Calculated properties

Q: What does DFT (r2SCAN) give for La₃Cu (Pnma, orthorhombic)?
A: The D_calc is 6.333 g/cc, the mean nearest-neighbour (NN) spacing is 2.984 angstrom, the lattice parameter a is 7.148 angstrom, the unit cell dimension b is 10.48 angstrom, the cell parameter along the c axis is 6.722 angstrom and the closest interatomic contact involving copper is 2.971 angstrom.

Task: estimate the DFT-PBEsol result for La3NbO7 (Pnma) (+2.4% biaxial strain in the (100) plane).
Answer: static relative permittivity 33.6

Task: estimate the DFT (r2SCAN) result for PdNi₂AgIn₂ (Cmmm, orthorhombic).
Answer: lattice parameter a 5.490 angstrom, unit cell dimension b 9.040 angstrom, cell parameter along the c axis 4.318 angstrom, D_calc 8.698 g/cc and mean nearest-neighbour (NN) spacing 2.626 angstrom

Q: What does mBEEF give for AuCuBr₆ (P3̄, trigonal)?
A: The N(E) within ~0.4 eV of EF is 0.702 states/eV per atom.